Simulation summary

crystal, case, functional, remark, result
amorphous In-Ga-Zn oxide (In:Ga:Zn = 2:1:1), "Ga atom (bonded to 4 O; 3.05 Å from the defect) at interstitial H (charge -1; as a hydroxyl; nearest metals Ga at 2.5 Å, Ga at 2.6 Å, In at 2.8 Å, Ga at 3.1 Å and Ga at 3.1 Å)", LAK on r²SCAN geometries, "such values missed their lab check; a learned potential made the glass; it may ionize in a larger cell; metals trap two of the electrons, and in HSE06 such forms are almost never as stable as charge +1; includes a lasting rearrangement of the glass; the sign means little, as η is near 1", C_Q(⁷¹Ga) -10.8 MHz
amorphous indium gallium zinc oxide with an atomic ratio of In:Ga:Zn = 1:1:4, "In atom (neighbours O at 2.13, 2.19, 2.21 and 2.33 Å; H at 1.80 Å; nearest metal Zn at 3.07 Å; 1.8 Å from the defect) at interstitial H (charge -1; as H on metal; nearest metals In at 1.8 Å, In at 2.0 Å, Zn at 3.0 Å, Zn at 3.0 Å and Zn at 3.2 Å)", r²SCAN ΔSCF, "not checked against measurements; a learned potential made the glass; usually not the lowest form at this charge; includes a lasting rearrangement of the glass; without the cell's charged background, about 0.2 eV higher per unit of positive charge", ΔBE(In 3d) relative to the In mean in the defect-free film 0.23 eV
conversion of surface-bound Al(CH₃)₃ and RuF₅ into surface-bound Al(CH₃)₃F and RuF₄ on Ru(0001), -, harmonic transition-state theory on rev-vdW-DF2, "this method missed its lab check on barriers; a lower path, on which other bonds change too, may exist; no saddle, as the path falls straight to the products; further bonds break past the saddle", "log10 of the forward rate coefficient in s⁻¹ per surface site at 200 °C, for unit coverages of the reactants 10.1; log10 of the forward rate coefficient in s⁻¹ per surface site at 300 °C, for unit coverages of the reactants 10.6; log10 of the forward rate coefficient in s⁻¹ per surface site at 400 °C, for unit coverages of the reactants 10.9"
F_O defect in a-In-Ga-O (In/Ga = 1/1), "averaged across sites, EF at the CBM, relative to half the F₂ and half the O₂ energies", DD-PBE0, a learned potential made the glass; not checked against measurements; some sites trap no further electrons, E^f (q = +1) -0.30 eV